First-principles data

Crystal  Symmetry  Theory  Undoped conductivity over relaxation time (600 K) [×10¹⁸ per Ω m s]  Undoped conductivity over relaxation time (900 K) [×10¹⁸ per Ω m s]
Ga₄AlSb₅  R3m  HSE06 + SOC  0.0017  0.043